Computed values

Q: What does r2SCAN+DMFT at 600 K with a fixed double counting, paramagnetic, with an assumed rate for phonons give for CoNiCu2 in P-6m2, no. 187 (double counting: fixed, bands: r2scan, kelvin: 600) (remark: with mostly assumed scattering)?
A: The resistivity at 600 K by DMFT is 40 μΩ cm.

Q: What does r2SCAN+DMFT at 600 K, paramagnetic, with an assumed rate for phonons give for V4O5 in I4/m, no. 87 (double counting: following, bands: r2scan, kelvin: 600)?
A: The resistivity at 600 K by DMFT is 320 μΩ cm and the Seebeck coefficient at 600 K by DMFT is 44 μV/K.

Q: What does r2SCAN+DMFT at 600 K with a fixed double counting, paramagnetic, with an assumed rate for phonons give for Mn3Cu2As3 in I4/mmm, no. 139 (double counting: fixed, bands: r2scan, kelvin: 600)?
A: The resistivity at 600 K by DMFT is 221 μΩ cm and the paramagnet's Seebeck coefficient at 600 K by DMFT is 4 μV/K.

Task: estimate the r2SCAN+DMFT at 600 K, paramagnetic, with an assumed rate for phonons result for LiNi8O9 in R-3, no. 148 (double counting: following, bands: r2scan, kelvin: 600).
Answer: resistivity at 600 K by DMFT 462 μΩ cm and Seebeck coefficient at 600 K by DMFT 70 μV/K

Task: estimate the r2SCAN+DMFT at 600 K with a fixed double counting, paramagnetic, with an assumed rate for phonons result for Cr2Rh4Ga7 in R-3m, no. 166 (double counting: fixed, bands: r2scan, kelvin: 600).
Answer: resistivity at 600 K by DMFT 132 μΩ cm and Seebeck coefficient at 600 K by DMFT 19 μV/K

Q: What does r2SCAN+DMFT at 600 K with a fixed double counting, paramagnetic, with an assumed rate for phonons give for Tb2Fe3Al in P63/mmc (double counting: fixed, bands: r2scan, kelvin: 600)?
A: The resistivity at 600 K by DMFT is 136 μΩ cm.

Task: estimate the r2SCAN+DMFT at 600 K with a fixed double counting, paramagnetic, with an assumed rate for phonons result for tetragonal Mn2B in I4/mcm (double counting: fixed, bands: r2scan, kelvin: 600) (remark: with mostly assumed scattering).
Answer: resistivity at 600 K by DMFT 37 μΩ cm

Q: What does r2SCAN+DMFT at 600 K with a fixed double counting, paramagnetic, with an assumed rate for phonons give for ScCo4In in F-43m, no. 216 (double counting: fixed, bands: r2scan, kelvin: 600)?
A: The resistivity at 600 K by DMFT is 85 μΩ cm.

Q: What does r2SCAN+DMFT at 600 K with a fixed double counting, paramagnetic, with an assumed rate for phonons give for Mn3Te in Pmmn, no. 59 (double counting: fixed, bands: r2scan, kelvin: 600)?
A: The resistivity at 600 K by DMFT is 358 μΩ cm and the paramagnet's Seebeck coefficient at 600 K by DMFT is -7 μV/K.

Task: estimate the r2SCAN+DMFT at 600 K with a fixed double counting, paramagnetic, with an assumed rate for phonons result for V7Fe17Ga4Al4 in I4/mmm (double counting: fixed, bands: r2scan, kelvin: 600).
Answer: resistivity at 600 K by DMFT 1090 μΩ cm

Task: estimate the r2SCAN+DMFT at 600 K, paramagnetic, with an assumed rate for phonons result for CuNi6O12 in I41/amd, no. 141 (double counting: following, bands: r2scan, kelvin: 600).
Answer: resistivity at 600 K by DMFT 2038 μΩ cm

Q: What does r2SCAN+DMFT at 600 K with a fixed double counting, paramagnetic, with an assumed rate for phonons give for Fe3CoSi4 in P31, no. 144 (double counting: fixed, bands: r2scan, kelvin: 600)?
A: The resistivity at 600 K by DMFT is 393 μΩ cm and the paramagnet's Seebeck coefficient at 600 K by DMFT is -23 μV/K.

Q: What does r2SCAN+DMFT at 600 K with a fixed double counting, paramagnetic, with an assumed rate for phonons give for Fe5Te4 in P4mm, no. 99 (double counting: fixed, bands: r2scan, kelvin: 600)?
A: The resistivity at 600 K by DMFT is 340 μΩ cm and the paramagnet's Seebeck coefficient at 600 K by DMFT is -16 μV/K.

Q: What does r2SCAN+DMFT at 600 K, paramagnetic, with an assumed rate for phonons give for TlNi4O8 in I4/m, no. 87 (double counting: following, bands: r2scan, kelvin: 600) (remark: with mostly assumed scattering)?
A: The resistivity at 600 K by DMFT is 233 μΩ cm and the Seebeck coefficient at 600 K by DMFT is -8 μV/K.

Q: What does r2SCAN+DMFT at 600 K, paramagnetic, with an assumed rate for phonons give for Sr3HfV2O9 in P-3m1, no. 164 (double counting: following, bands: r2scan, kelvin: 600) (remark: with mostly assumed scattering)?
A: The resistivity at 600 K by DMFT is 261 μΩ cm.

Task: estimate the r2SCAN+DMFT at 600 K with a fixed double counting, paramagnetic, with an assumed rate for phonons result for Mn4Fe in P213, no. 198 (double counting: fixed, bands: r2scan, kelvin: 600).
Answer: resistivity at 600 K by DMFT 142 μΩ cm and Seebeck coefficient at 600 K by DMFT -5 μV/K

Q: What does r2SCAN+DMFT at 600 K, paramagnetic, with an assumed rate for phonons give for La4Rh6O19 in I23, no. 197 (double counting: following, bands: r2scan, kelvin: 600)?
A: The resistivity at 600 K by DMFT is 552 μΩ cm and the Seebeck coefficient at 600 K by DMFT is 30 μV/K.

Q: What does r2SCAN+DMFT at 600 K with a fixed double counting, paramagnetic, with an assumed rate for phonons give for Mg2MnCu3Bi3 in Imm2, no. 44 (double counting: fixed, bands: r2scan, kelvin: 600)?
A: The resistivity at 600 K by DMFT is 225 μΩ cm and the Seebeck coefficient at 600 K by DMFT is 45 μV/K.

Task: estimate the r2SCAN+DMFT at 600 K with a fixed double counting, paramagnetic, with an assumed rate for phonons result for FeTe in P63/mmc (double counting: fixed, bands: r2scan, kelvin: 600).
Answer: resistivity at 600 K by DMFT 146 μΩ cm

Q: What does r2SCAN+DMFT at 600 K with a fixed double counting, paramagnetic, with an assumed rate for phonons give for Zr2VCo in Pnma, no. 62 (double counting: fixed, bands: r2scan, kelvin: 600) (remark: with mostly assumed scattering)?
A: The resistivity at 600 K by DMFT is 83 μΩ cm and the Seebeck coefficient at 600 K by DMFT is 4 μV/K.

Task: estimate the r2SCAN+DMFT at 600 K with a fixed double counting, paramagnetic, with an assumed rate for phonons result for TmMn6GaGe5 in Cmm2, no. 35.
Answer: resistivity at 600 K by DMFT 216 μΩ cm and Seebeck coefficient at 600 K by DMFT -4 μV/K

Q: What does r2SCAN+DMFT at 600 K with a fixed double counting, paramagnetic, with an assumed rate for phonons give for Co5In11 in P2/m, no. 10 (double counting: fixed, bands: r2scan, kelvin: 600) (remark: with mostly assumed scattering)?
A: The resistivity at 600 K by DMFT is 223 μΩ cm and the paramagnet's Seebeck coefficient at 600 K by DMFT is -53 μV/K.

Task: estimate the r2SCAN+DMFT at 600 K with a fixed double counting, paramagnetic, with an assumed rate for phonons result for Mn2NiGa2B2 in P2/m, no. 10 (double counting: fixed, bands: r2scan, kelvin: 600).
Answer: resistivity at 600 K by DMFT 177 μΩ cm

Q: What does r2SCAN+DMFT at 600 K, paramagnetic, with an assumed rate for phonons give for Ni12O13 in R-3 (double counting: following, bands: r2scan, kelvin: 600)?
A: The resistivity at 600 K by DMFT is 336 μΩ cm and the Seebeck coefficient at 600 K by DMFT is 50 μV/K.

Q: What does r2SCAN+DMFT at 600 K, paramagnetic, with an assumed rate for phonons give for pyrochlore iridate Y2Ir2O7 (double counting: following, bands: r2scan, kelvin: 600)?
A: The resistivity at 600 K by DMFT is 437 μΩ cm.

Task: estimate the r2SCAN+DMFT at 600 K with a fixed double counting, paramagnetic, with an assumed rate for phonons result for K3Na4Mn12Ga4As12Te4 in P-3m1, no. 164 (double counting: fixed, bands: r2scan, kelvin: 600).
Answer: resistivity at 600 K by DMFT 2578 μΩ cm and paramagnet's Seebeck coefficient at 600 K by DMFT 104 μV/K

Task: estimate the r2SCAN+DMFT at 600 K with a fixed double counting, paramagnetic, with an assumed rate for phonons result for Dy4VMn3B16 in Pm, no. 6 (double counting: fixed, bands: r2scan, kelvin: 600) (remark: with mostly assumed scattering).
Answer: resistivity at 600 K by DMFT 276 μΩ cm

Q: What does r2SCAN+DMFT at 600 K, paramagnetic, with an assumed rate for phonons give for Ba4CrHfMo2O12 in R-3m, no. 166 (double counting: following, bands: r2scan, kelvin: 600)?
A: The resistivity at 600 K by DMFT is 603 μΩ cm and the Seebeck coefficient at 600 K by DMFT is -14 μV/K.

Q: What does r2SCAN+DMFT at 600 K, paramagnetic, with an assumed rate for phonons give for Ni14O15 in C2/m, no. 12 (double counting: following, bands: r2scan, kelvin: 600)?
A: The resistivity at 600 K by DMFT is 396 μΩ cm.

Task: estimate the r2SCAN+DMFT at 600 K with a fixed double counting, paramagnetic, with an assumed rate for phonons result for Fe3Co2NiSi2 in P-4m2, no. 115 (double counting: fixed, bands: r2scan, kelvin: 600).
Answer: resistivity at 600 K by DMFT 161 μΩ cm and Seebeck coefficient at 600 K by DMFT -30 μV/K

Task: estimate the r2SCAN+DMFT at 600 K with a fixed double counting, paramagnetic, with an assumed rate for phonons result for Mn3Al2Si4 in Cmcm, no. 63 (double counting: fixed, bands: r2scan, kelvin: 600) (remark: with mostly assumed scattering).
Answer: resistivity at 600 K by DMFT 222 μΩ cm

Q: What does r2SCAN+DMFT at 600 K with a fixed double counting, paramagnetic, with an assumed rate for phonons give for LiTaCo2 in Fm-3m, no. 225 (double counting: fixed, bands: r2scan, kelvin: 600) (remark: with mostly assumed scattering)?
A: The resistivity at 600 K by DMFT is 66 μΩ cm and the Seebeck coefficient at 600 K by DMFT is -2 μV/K.